First-principles data

According to r²SCAN, CaBa2B18 (space group #123) has a shear modulus of 120 GPa, a Young's modulus of 285 GPa, a Poisson ratio of 0.19, a density of 3.74 g/cm³, a hydrostatic bulk modulus of 152 GPa and a universal anisotropy index of 0.90.